Calculated properties

- (OF2)(CF4) (space group P21): HSE06+D3 volume 16.4 Å³/atom
- K2V3O8 (space group P4bm): DFT-HSE06 volume 16.4 Å³/atom
- triclinic TiV₂O₇ (space group P-1), temperature: 300: r²SCAN+U lattice thermal conductivity along c at 300 K by the Boltzmann equation in r2SCAN+U 2.13 W/(m K)
- Na2Li2SrBi2 (space group R-3m): G0W0 with spin-orbit coupling calculated band gap 0.77 eV
- tetragonal SiO₂ (space group I-42d), temperature: 600: DFT-r2SCAN lattice thermal conductivity in its best direction at 600 K by the Boltzmann equation in r2SCAN 4.91 W/(m K), mean lattice thermal conductivity with one isotope of each element at 600 K by the Boltzmann equation in r2SCAN 4.89 W/(m K), share of the heat-carrying phonons' scattering that is by four-phonon collisions at 600 K by the Boltzmann equation in r2SCAN 42.0 %, free path beyond which half of the heat is carried at 600 K by the Boltzmann equation in r2SCAN 2.9 nm, lattice thermal conductivity along a at 600 K by the Boltzmann equation in r2SCAN 4.91 W/(m K), lattice thermal conductivity along b at 600 K by the Boltzmann equation in r2SCAN 4.91 W/(m K)
- Y3InN2 (space group P63/mmc): DFT-r2SCAN energy of formation -1.47 eV/atom
- YInN2 (space group P3m1): DFT-r2SCAN energy of formation -0.93 eV/atom
- MgZnBr4 (space group I41cd): DFT-HSE06 calculated least direct gap 5.03 eV
- tetragonal CoBe₄ (space group I4/m), spin-orbit: if heavy: linear response in r²SCAN electron-phonon coupling λ 0.46
- Ag2ZnSnS4 (space group Pmn21): r²SCAN+rVV10 density 4.85 g/cm³, energy above competing phases 18 meV/atom, cohesive energy 3.45 eV/atom; vs lab value: Ag2ZnSnS4 (pirquitasite, I-4): density = 4.822 g/cm³ (calculated from X-ray cell, X-ray diffraction)
- cubic ZrB₁₂ (space group Fm-3m): DFT-r2SCAN shear modulus 218 GPa, Young's modulus 502 GPa
- rhombohedral Ag₃NSeO₃ (space group R3c): DFT-HSE06 calculated least direct gap 2.23 eV, density 6.14 g/cm³, energy above competing phases 334 meV/atom